DFT results

Task: estimate the WC result for SnCoMg$_2$ (P6$_3$/mmc).
Answer: density of electronic states g(E) within roughly 0.2 eV on either side of the Fermi level 0.567 states/eV per atom

Q: What does DFT-LDA give for SnCrO$_2$ (P6$_3$/mmc) (remark: doubtful: the average over energy may be far from the value at the Fermi level itself, and can even change the other way)?
A: The density of electronic states g(E) within roughly 0.2 eV on either side of the Fermi level is 0.139 states/eV per atom and the spin polarisation of the electronic states near the Fermi level is 27.93 %.

Q: What does hybrid DFT (HSE06) give for MoAu2Ag (P4/mmm)?
A: The density of electronic states g(E) within roughly 0.2 eV on either side of the Fermi level is 0.473 states/eV per atom and the average band velocity magnitude at E$_F$ is 5.125 10⁵ m/s.

Q: What does MS1 give for Al$_4$W$_2$Sc (I4/mmm)?
A: The density of electronic states g(E) within roughly 0.2 eV on either side of the Fermi level is 0.450 states/eV per atom.

Q: What does BLYP give for Ir$_2$HfSc$_2$ (P$\bar{3}$m1) (uniaxial strain ∥ [11$\bar{2}$0]: +0.75%)?
A: The density of electronic states g(E) within roughly 0.2 eV on either side of the Fermi level is 0.617 states/eV per atom, the E$_{strained}$ − E$_{unstrained}$ is 0.404 meV per atom and the stress along the uniaxial loading direction (positive for tension) is 0.834 GPa.

Task: estimate the DFT (r2SCAN) result for Pt5CdP (P4/mmm).
Answer: density of electronic states g(E) within roughly 0.2 eV on either side of the Fermi level 0.398 states/eV per atom

Q: What does MGGAC give for InAgTi$_4$N$_2$ (P$\bar{6}$m2)?
A: The density of electronic states g(E) within roughly 0.2 eV on either side of the Fermi level is 0.519 states/eV per atom.

Q: What does DFT (r2SCAN) give for Li$_3$Ca$_2$ (P$\bar{3}$m1)?
A: The density of electronic states g(E) within roughly 0.2 eV on either side of the Fermi level is 0.770 states/eV per atom, the ħω_p (directional average) is 5.170 eV, the Drude plasma frequency for light polarized in the basal plane is 5.460 eV, the c-axis Drude plasma frequency is 4.533 eV, the (ρλ)_avg over directions is 12.43 10⁻¹⁶ Ω m² and the ab-plane ρ × λ is 11.56 10⁻¹⁶ Ω m².

Q: What does LAK give for Pd$_2$PtMg (P4/mmm) ((001)-plane biaxial strain: +2%, cell clamped out of plane)?
A: The density of electronic states g(E) within roughly 0.2 eV on either side of the Fermi level is 0.908 states/eV per atom and the average band velocity magnitude at E$_F$ is 3.785 10⁵ m/s.

Q: What does AM05 give for PtCaGeSi$_2$ (I4mm)?
A: The density of electronic states g(E) within roughly 0.2 eV on either side of the Fermi level is 0.272 states/eV per atom.

Q: What does r2SCAN+rVV10 give for HfTe$_2$ (P6$_3$mc) (-1% equibiaxial strain in (0001))?
A: The density of electronic states g(E) within roughly 0.2 eV on either side of the Fermi level is 0.231 states/eV per atom, the E$_{strained}$ − E$_{unstrained}$ is 1.790 meV per atom and the mean in-plane stress σ$_∥$ (positive = tensile) is -0.969 GPa.

Q: What does DFT-LDA give for GeSi$_8$C (R3m) (+1% equibiaxial strain in (10$\bar{1}$0))?
A: The density of electronic states g(E) within roughly 0.2 eV on either side of the Fermi level is 0.073 states/eV per atom.

Task: estimate the DFT-LDA result for MgCuRhSc (F$\bar{4}$3m).
Answer: density of electronic states g(E) within roughly 0.2 eV on either side of the Fermi level 0.625 states/eV per atom and average band velocity magnitude at E$_F$ 4.938 10⁵ m/s

Task: estimate the DFT (r2SCAN) result for HfYB$_4$ (Immm).
Answer: density of electronic states g(E) within roughly 0.2 eV on either side of the Fermi level 0.187 states/eV per atom, ħω_p (directional average) 5.257 eV and (ρλ)_avg over directions 14.01 10⁻¹⁶ Ω m²

Q: What does DFT-LDA give for VNbZrN$_3$ (Cm) (fixed TaNbVN$_3$ cell)?
A: The density of electronic states g(E) within roughly 0.2 eV on either side of the Fermi level is 0.487 states/eV per atom.

Task: estimate the DFT (PBEsol) result for Al$_2$CuIr (P$\bar{6}$m2).
Answer: density of electronic states g(E) within roughly 0.2 eV on either side of the Fermi level 0.539 states/eV per atom, average band velocity magnitude at E$_F$ 4.971 10⁵ m/s, Hill shear modulus 74.68 GPa, Hill-averaged Young's modulus 194.3 GPa, c$_{11}$ 255.2 GPa and c$_{12}$ 94.97 GPa